Calculated properties

crystal	system	theory	remark	result
amorphous hydrogenated silicon carbonitride (a-SiCN:H) containing 39 at.% hydrogen (Si₃₆N₂₂C₂₈H₅₄ model)	reaction Si-N + H2O → Si-OH + H-N of one molecule with one Si-N bond, at one 1.72 Å bond taken as typical, where the attacked silicon bonds to 3 N and 1 C and the departing nitrogen to 1 H and 2 Si, making angles of 118° and 128° with the bond	r²SCAN+rVV10	the glass is a bond-switching model	ZPVE contribution to the reactant-complex energy (w.r.t. the infinitely separated molecule and glass) 0.07 eV; ZPE correction to the reaction energy (from the gas-phase molecule and pristine glass) 0.11 eV
amorphous SiOCN containing 11 atomic percent hydrogen (modeled as Si₄₀O₄₀N₁₈C₁₀H₁₄)	reaction Si-O + HF → Si-F + H-O of one molecule with one Si-O bond, cleavage of one 1.64 Å bond chosen for a low-lying product, between an attacked Si bonded to 3 O and 1 C and a leaving O bridging 2 Si at an angle of 144°	r²SCAN+rVV10	the glass is a bond-switching model	ZPVE contribution to the reactant-complex energy (w.r.t. the infinitely separated molecule and glass) 0.09 eV; zero-point energy correction to the transition-state energy relative to the free gas and the empty glass 0.01 eV; ZPE correction to the reaction energy (from the gas-phase molecule and pristine glass) 0.11 eV
amorphous SiBCN containing 8 atomic percent hydrogen (modeled as Si₂₈B₂₄N₅₄C₈H₁₀)	reaction Si-C + NH3 → Si-NH2 + H-C of one molecule with one Si-C bond, for one representative 1.81 Å Si–C bond, attacked Si coordinated by 2 N and 2 C, leaving C by 2 B and 2 Si, at 81°, 104° and 132° to the breaking bond	r²SCAN+rVV10	the glass is a bond-switching model; this glass's gap and easiest reactions may be those of defects	ZPVE contribution to the reactant-complex energy (w.r.t. the infinitely separated molecule and glass) 0.06 eV
borophosphosilicate glass with three B and two P to 14 Si (modelled as Si28B6P4O75)	reaction B-O + H2O → B-OH + H-O of one molecule with one B-O bond, at one 1.36 Å bond picked for a low transition state, with the attacked B bonded to 3 O, and the leaving O to 1 B and 1 Si at an angle of 160° to the bond	r²SCAN+rVV10	the glass is a bond-switching model	ZPVE contribution to the reactant-complex energy (w.r.t. the infinitely separated molecule and glass) 0.11 eV; zero-point energy correction to the transition-state energy relative to the free gas and the empty glass 0.00 eV; ZPE correction to the reaction energy (from the gas-phase molecule and pristine glass) 0.13 eV